First-principles data

an O vacancy with added F near the interface of amorphous SiO2 on amorphous InGaZnO4, 1.6 Å into the amorphous SiO2 from interface 1 | DFT (r2SCAN) (remark: one site in one model; shallow levels aren't counted; includes a wider rearrangement of the stack) | stable charge across the gap of amorphous InGaZnO4: 1 e